Within optB88-vdW//rev-vdW-DF2, the reaction CH2C(O)CHCO* + O* → CHC(O)CHCO* + OH* on Ru(10-11) (remark: not checked against measurements) is found to have a reaction energy E_rxn, non-interacting separate adsorbates of 0.80 eV.
the reaction CH2CH* → CH2* + CH* on Mo(110) was studied in optB88-vdW//rev-vdW-DF2 (remark: not checked against measurements), where its reaction energy E_rxn, non-interacting separate adsorbates equals -0.38 eV.